Simulation summary

r2SCAN gives V4Mo4Cr (space group I4/mmm) an optical absorption per unit volume of a small spherical particle in water between 400 and 700 nm of 9.5 μm²/μm³ and an optical absorption per unit volume of a small spherical particle in water between 700 and 1350 nm of 3.7 μm²/μm³.

r2SCAN+U predicts that FeTiAsO$_6$ (space group P$\bar{3}$1c) has a highest spin moment in any atom-centred sphere of 4.09 μB, an average spin splitting in the highest 1 eV of occupied states of 0.030 eV, a mean spin-splitting energy over the first 1 eV of the unoccupied bands of 0.010 eV and a total energy of the lowest non-AM ordering minus that of the lowest AM ordering of 5.9 meV per magnetic atom.

r2SCAN+rVV10 predicts that Rb4TlSbCl12 (space group P4/mmm) has a mean atoms-in-molecules (AIM) basin volume for Rb of 27.9 Å3, a mean atoms-in-molecules (AIM) basin volume for Tl of 17.1 Å3, a mean atoms-in-molecules (AIM) basin volume for Sb of 12.2 Å3 and a mean atoms-in-molecules (AIM) basin volume for Cl of 31.0 Å3.

r2SCAN gives CaRhSbO$_6$ (space group P$\bar{3}$1c) an average Bader charge of Ca of 1.67 e, an average Bader charge of Rh of 1.83 e, an average Bader charge of Sb of 3.01 e and an average Bader charge of O of -1.09 e.